Computed values

H-covered Si(001)-(2×1) with rebonded SB step edges, apart from the reacting sites, reaction P(SiH3)3(g) → P(SiH3)2* + SiH3* (dissociative adsorption) at two neighbouring rebonded atoms at a step's foot (bare Si and bare Si), surface supercell of 4.73 nm² / RPBE//r²SCAN+rVV10 (remark: r2SCAN+rVV10 missed its lab check on barriers) / Ea (relative to the adsorbed state): 0.10 eV / transition-state energy relative to the separated reactants: -0.36 eV / Ea,rev: 1.46 eV
bare GaN(10-10), surface Ga atom (bonded to 3 N, and to S of the adsorbate; 0.1 Å above the adsorbate-free surface's top heavy atom) beside reacted H2S (split into SH (on Ga) and H (on N)), coverage 1.01 per nm² / HSE06 ΔSCF on r²SCAN+rVV10 geometries (remark: its lab check passed, but had no case like this; other products may be lower) / XPS chemical shift of Ga 2p3/2 from the substrate component: 0.44 eV
the aqueous conversion of [Ta(C3H6NO3)(OH)4] (octahedral, singlet, ligand bound by 1 alcohol O and 1 carboxyl O, protonated at amine N) to [Ta(C3H5NO3)(OH)3] (octahedral, singlet, ligand bound by 1 alcohol O, 1 amine N and 1 carboxyl O), balanced by liquid water; ligand, in any protonation state: L-serinate / LC-ωPBE-D3(BJ)/SMD//B3LYP-D4 with no outer waters (remark: not checked against measurements) / ΔG°(25 °C): -12.5 kJ/mol
Ti-site-substituted SrTiO3 in the perovskite structure (2 Sn per 8 f.u.), one special quasirandom structure, stress-free / LDA (remark: not checked against measurements) / total energy minus the combined energy of 0.75 SrTiO3 and 0.25 SrSnO3, each in the perovskite structure: 31.3 meV per formula unit
amorphous phase of Si2N2O, reaction Si-N + HF → Si-F + H-N of one molecule with one Si-N bond, a single typical 1.75 Å bond between the attacked Si (bound to 4 N) and the leaving N (bound to 3 Si, angles to the bond 109° and 121°) / PBE0-D3(BJ) on r²SCAN+rVV10 geometries (remark: the same calculation in r2SCAN+rVV10 missed its lab check on reaction energies; a learned potential made the glass; the attacked bond doesn't fully break) / reaction energy relative to the gas-phase molecule and the pristine glass (negative = exothermic): 0.23 eV
monoclinic hafnium dioxide, vacancy-hydrogen pair (v_{O}–H_{i}), q = +1, 3-coordinate O site, point group C1 / PBEsol at r²SCAN's lattice (remark: the H fills the vacancy) / average H–Hf bond length over 2 bonds to the defect H: 2.141 Å
gas-phase dissociation W(CO)4(CNMe) → W(CO)3(CNMe) + CO, CNMe: methyl isocyanide / PBE0-D3(BJ)//ωB97X-D3(BJ) (remark: not checked against measurements) / energy required to break the bond at T = 0 K: 2.03 eV
(CO)_Te in free-standing monolayer 2H-MoTe2 / HSE06 (remark: such sites, shapes and spins missed their lab check) / total magnetic moment (spin only) in charge state +1: 1 Bohr magnetons / total magnetic moment (spin only) in charge state 0: 0.0 Bohr magnetons / total magnetic moment (spin only) in charge state -1: 1 Bohr magnetons
lanthanum gallium chloride (La3Ga4Cl) (space group I4/mcm, No. 140), relaxed using the r2SCAN functional / HSE06 + Boltzmann transport with a constant mean free path (remark: not checked against measurements) / transverse ordinary magnetoresistance Δρ/ρ0 (three-axis mean, B × mean free path = 100 T·nm): 3.3 % / transverse ordinary magnetoresistance Δρ/ρ0 (three-axis mean, B × mean free path = 1000 T·nm): 94 % / longitudinal Lorentz-force magnetoresistance Δρ/ρ0 (three-axis mean, B × mean free path = 100 T nm): 0.74 % / longitudinal Lorentz-force magnetoresistance Δρ/ρ0 (three-axis mean, B × mean free path = 1000 T nm): 11 %
amorphous SiO2 with 4.1 OH per nm², C atom (in a molecule with no bond to the surface; bonded to H, N and C; one of 2 alike) of intact adsorbed pyridine, coverage 0.69 per nm² / r²SCAN+rVV10 (remark: one small patch, and a learned potential made the glass; the surface is metastable, as it has a lower form) / r(C-H): 1.08 Å / r(C-N): 1.34 Å / bond distance R(C–C): 1.39 Å / height along the surface normal, measured from the adsorbate-free slab's topmost heavy atom: -0.6 Å
bare Ta(110), ordered monolayer of the phosphonic acid C4H11O3P (R-PO(OH)2 → RPO3H* + ½ H2, R = butyl), 3.72 molecules per nm², 2 per cell / rev-vdW-DF2 (remark: not checked against measurements) / grafting energy per molecule from the vapour onto the ungrafted surface (favourable when negative): -3.24 eV / ΔE_rxn per unit area (vs uncoated surface + gas, negative if exothermic): -12.1 eV/nm² / work function of the bare surface: 4.98 eV
gas-phase dissociation SbCl2(OEt) → SbCl(OEt) + Cl / ωB97M-V//ωB97X-D3(BJ) (remark: not checked against measurements) / energy required to break the bond at T = 0 K: 3.55 eV
Mn-doped Pbcn HfO2 (3.12 cat.% Mn) with compensating O vacancies on 1.56% of O sites, fully relaxed Hf31MnO63 supercell, one special quasi-random structure / LDA (remark: not checked against measurements) / energy relative to the polar orthorhombic Pca2_1 phase: 132.7 meV per formula unit
bare W(110), reaction [C2H3O2]* + Mo(MeCp)(CO)2(NO) → [C2H3O2]Mo(MeCp)(CO)(NO)* + CO (Mo(MeCp)(CO)2(NO) = dicarbonyl(methylcyclopentadienyl)(nitrosyl)molybdenum) at a full inhibitor layer of acetic acid (bound by AcOH → C2H3O2* + ½ H2; 7.4 per nm²), 1.48 nm² cell, gas at 10 Pa / transition-state theory on rev-vdW-DF2//r²SCAN+rVV10 (remark: not checked against measurements; an unconfirmed saddle; with estimated vibrations) / log₁₀ of the net reaction rate per surface site (s⁻¹) at 150 °C, side reactions ignored: -21.5 / log₁₀ of the net reaction rate per surface site (s⁻¹) at 250 °C, side reactions ignored: -18.4 / log₁₀ of the net reaction rate per surface site (s⁻¹) at 350 °C, side reactions ignored: -16.3
SiBrI2 on the silicon-terminated (021) surface of C49-phase TiSi2 (lattice parameters a < c < b) / RPBE//rev-vdW-DF2 (remark: the same calculation in rev-vdW-DF2 missed its lab check; the surface itself rearranges; an adsorbate has partly split; some starts fell apart, so it may be short-lived) / formation energy w.r.t. HBr(g) + SiH4(g) + HI(g) + H2(g): -1.77 eV
otherwise H-covered 4H-SiC(000-1), reaction SiHCl3(g) → SiHCl2* + Cl* (dissociative adsorption) at two neighbouring top atoms (bare C and bare C), surface supercell of 0.98 nm² / r²SCAN+rVV10 / ΔZPE_ads before reaction: 0.01 eV / ZPE(product) − ZPE(separated reactants): 0.05 eV